Simulation summary

[DFT (r2SCAN)] Ca2Rh3PdSn4 in P-4m2: spectral width of the indefinite-permittivity range = 0.00 eV, ⟨ε2^inter⟩ (800–2500 nm) = 40
[DFT (r2SCAN)] YbRu2O6 in P-31m: magnetic moment per atom = 0.00 μB/atom